We ran ωB97M-V//ωB97X-D3(BJ) on the gas-phase dissociation Re(O)Me⁻ → ReMe + O⁻ (remark: not checked against measurements; includes a large, rough spin-orbit shift; a ground state's spin is unsure) and found that its dissociation energy at 0 K is 5.94 eV. We ran r²SCAN+rVV10 on tetragonal P42/nmc ZrO$_{2}$ with Mg substituting 6.25% of the cation sites and charge-compensating vacancies on 3.12% of the O sites (in-plane lattice fixed to the polar phase's (001) plane at 0% biaxial strain, most stable orientation of this phase, one Zr$_{30}$Mg$_{2}$O$_{62}$ special quasirandom structure) (remark: the tetragonal cell is distorted, and is tetragonal only on average) and found that its mean Bader charge of Mg is 1.77 e, its mean Bader charge of Zr is 2.69 e and its mean Bader charge of O is -1.36 e. We ran PBE0-D3(BJ) on the gas-phase reaction PH2(NEtMe) → PH2(NHMe) + C2H4 (remark: not checked against measurements) and found that its activation enthalpy at 298 K (one step) is 279.8 kJ/mol and its activation entropy at 298 K and 1 bar (one step) is -3 J/(mol K). We ran r²SCAN molecular dynamics on one impact of a neutral 6.8 eV Xe atom on bare Pt(111) (incident at 30° from the normal, on a line that passes 1.18 Å from Pt at the top and 1.58 Å from Pt at the top, slab at 0 K, depths below the host's highest atom, negative above it) (remark: one trajectory, not a mean) and found that its kinetic energy of the slab (at 1.3 fs) is 0.00 eV, its kinetic energy of the slab (at 24 fs) is 0.00 eV, its kinetic energy of the slab (at 44.4 fs) is 0.00 eV, its kinetic energy of the slab (at 65.1 fs) is 0.01 eV, its kinetic energy of the slab (at 88.1 fs) is 0.37 eV and its kinetic energy of the slab (at 93.9 fs) is 0.83 eV.